First-principles data

Compound & Space group & System & Functional & Remark & Result \\
\hline
Ti2Sn & P63/mmc & +2.4% biaxial strain in the (10-10) plane, other dimensions held & r²SCAN+SOC & - & DOS within ~0.2 eV of E_F 0.544 states/eV per atom; strain energy E_s 17.59 meV atom⁻¹; average in-plane stress (tensile positive) 6.118 GPa \\
C3Ta2Zr & I4/mmm & under uniaxial strain of +2.4% in the [100] direction & optB88-vdW & - & DOS within ~0.2 eV of E_F 0.307 states/eV per atom \\
C15 HfW2 & Fd-3m & with the lattice vectors of TaW2 & r²SCAN+rVV10 & - & DOS within ~0.2 eV of E_F 0.367 states/eV per atom \\
MnAu2Ag6 & P-1 & -2% uniaxial strain along [100] & HISS & - & DOS within ~0.2 eV of E_F 0.237 states/eV per atom; degree of spin polarisation around E_F -5.39 %; largest atomic spin magnetic moment 4.614 μB \\
perovskite strontium molybdenum trioxide & Pm-3m & - & rMS-RPBEl & - & DOS within ~0.2 eV of E_F 0.375 states/eV per atom \\
GeMn2W & P4/mmm & +2.25% isotropic strain within the (001) plane & HSE12s & - & DOS within ~0.2 eV of E_F 0.172 states/eV per atom; average electron speed at the Fermi level 5.356 10⁵ m/s \\
SrGa4Ge3 & P4/mmm & - & LAK & - & DOS within ~0.2 eV of E_F 0.426 states/eV per atom \\
Bi2CuO6 & C2 & - & BEEF-vdW & - & DOS within ~0.2 eV of E_F 0.541 states/eV per atom; largest atomic spin magnetic moment 0.000 μB \\
TiMoNiAl5 & Pmm2 & - & LDA & - & DOS within ~0.2 eV of E_F 0.571 states/eV per atom \\
AlV3 & P63/mmc & - & HISS & doubtful: the average over energy may be far from the value at the Fermi level itself, and can even change the other way & DOS within ~0.2 eV of E_F 0.514 states/eV per atom \\
HfVO4 & I-4m2 & - & PBEsol+SOC & - & DOS within ~0.2 eV of E_F 0.556 states/eV per atom; largest atomic spin magnetic moment 1.001 μB; largest single-atom μ_orb (magnitude) 0.043 μB \\
NbS2 & P-6m2 & - & HSE03 & - & DOS within ~0.2 eV of E_F 0.775 states/eV per atom \\